First-principles data

formula & system & method & remark & result \\
\hline
amorphous SiO$_2$ with a surface OH density of 4.1 nm⁻² & reaction O-H* + SiMe3(NHSiMe3) → O-SiMe2(NHSiMe3)* + CH4 (first ligand exchange), cell area 1.45 nm² & HSE06-D3(BJ)//r2SCAN+rVV10 & not checked against measurements; one patch of a glass that a learned potential made & E$_{ads}$ before reaction (negative = bound) -1.31 eV; ΔE$_{rxn}$ (separated reactants → separated products) -1.91 eV; overall reaction energy at the most favourable site found (isolated reactants → isolated products) -2.29 eV; E(adsorbed products before desorption) − E(separated reactants) -2.18 eV; ΔE for desorption of the volatile product 0.27 eV \\
chlorine-covered silicon (001)-2×1 surface with its in-plane lattice parameter changed by −3.0% & reaction H(g) + Cl* → HCl(g) (abstraction by a radical) at a surface Si atom, 2.22 nm² supercell & HSE06-D3(BJ)//r2SCAN+rVV10 with a ωB97M-V cluster correction & not checked against measurements & reactant adsorption energy (negative if bound) 0.01 eV; ΔE$_{rxn}$ from the separated reactants to the separated products -0.30 eV; energy of reaction from isolated reactants to adsorbed products, before any product desorbs -0.51 eV; energy cost of desorbing the gaseous product from the surface 0.22 eV \\